First-principles data

Calculations on Cr_{Ag} in AgNCO (P21/m, No. 11) (site fraction 1/8) with r²SCAN+rVV10 yield a net μ_spin per cell of 5 Bohr magnetons. With PBEsol, we obtain for a (10-10)-oriented Sc3CoIn surface (P63/mmc, No. 194) (11.8 Å thick film) a surface energy σ of 1.05 J m⁻². With r2SCAN, we obtain for Sn_{Ga} in Ti3GaCN (P-3m1, No. 164) (site fraction 1/8) a density of states within about 0.4 eV of the Fermi energy of 0.392 states/eV per atom. Calculations on a (0001)-oriented Cu3In2 surface (P-3m1, No. 164) (10.8 Å thick film) with r²SCAN+rVV10 yield a work function of 4.19 eV. With PBEsol, we obtain for In2GaNSb2 (P3m1, No. 156) an atomic volume of 25.6 Å³/atom. With HSE12, we obtain for a (100)-oriented Pt6Ag5 surface (C2/m, No. 12) (22.1 Å thick film) a computed E_g of 0.00 eV. Calculations on La3Ag4Sn2Ge2 (C2/m, No. 12) with SOGGA yield a density of states within about 0.4 eV of the Fermi energy of 0.305 states/eV per atom. Calculations on a (11-20)-oriented RbMgCrF6 surface (P312, No. 149) (7.8 Å thick film) with HSE06 yield a computed E_g of 4.57 eV. Calculations on a (110)-oriented ThNiSi surface (I41md, No. 109) (10.0 Å thick film) with SevenNet-0 (machine-learned potential) yield a surface energy σ of 1.22 J m⁻². With LDA, we obtain for ordered IrRhZnAl0.5In0.5 (P-42m, No. 111) (remark: doubtful) a density of states within about 0.4 eV of the Fermi energy of 0.350 states/eV per atom. Calculations on Cd_{Ag} in La2RuAgC (P4/mmm, No. 123) (site fraction 1/6) with HSE06 yield a density of states within about 0.4 eV of the Fermi energy of 0.402 states/eV per atom. With HISS, we obtain for neutral V_{Ga} in SrAg3Ga (I4mm, No. 107) (25 atoms per supercell) a density of states within about 0.4 eV of the Fermi energy of 0.309 states/eV per atom. With HSE06, we obtain for neutral V_{Ti} in ordered TiIn0.5Ga0.5 (P4/mmm, No. 123) (32 atoms per supercell) a density of states within about 0.4 eV of the Fermi energy of 0.494 states/eV per atom. With r²SCAN+rVV10, we obtain for Ge_{Al} (site 5 of 5) in Ag3Al5 (P4mm, No. 99) (site fraction 1/20) a density of states within about 0.4 eV of the Fermi energy of 0.316 states/eV per atom. Calculations on CsAuClF2 (C2/m, No. 12) with HSEsol yield a computed E_g of 2.65 eV. Calculations on a (100)-oriented CaPt2Ga2 surface (P4/nmm, No. 129) (6.1 Å thick film) with r²SCAN+rVV10 yield a surface energy σ of 1.34 J m⁻². Calculations on Br substituting for P in chalcopyrite MgSiP2 (I-42d) (1 in 32) with r2SCAN yield a length of lattice vector a of 5.716 angstrom, a c-axis length of 10.30 angstrom and a change in average atomic volume of 0.861 %. With HSE06+D3(BJ), we obtain for Br_{S} (site 1 of 2) in ordered PtSSe0.5Te0.5 (P21/m, No. 11) (site fraction 1/8) (remark: doubtful: it includes the strain energy of another functional's geometry) a substitution energy E_sub of 0.79 eV. Calculations on a (11-20)-oriented TiTa2Ru4Al surface (R-3m, No. 166) (4.3 Å thick film) with WC yield a work function of 4.32 eV. Calculations on Ga8Al2N4As3P3 (Pm) with SevenNet-l3i5 (machine-learned potential) yield a formation energy of -0.23 eV atom⁻¹. With SevenNet-0 (machine-learned potential), we obtain for the (100) surface of Nb2MoGa2 (P4/mbm) (6.7 Å film) a surface energy σ of 2.24 J m⁻². With r2SCAN, we obtain for CoNi3Au2Cu2N2 (Fmmm, No. 69) a net magnetization of 0.20 Bohr magnetons per atom. With r2SCAN, we obtain for a (010)-oriented ordered Sc0.8Ga0.2N surface (Immm, No. 71) (6.7 Å thick film) a surface energy σ of 1.24 J m⁻². With r²SCAN+D3(BJ), we obtain for Al7P2As5 (Cm, No. 8) a computed maximum bandgap in the neighbourhood of the Fermi energy of 1.788 eV and a computed HOMO-LUMO energy gap ΔE_HL of 1.788 eV.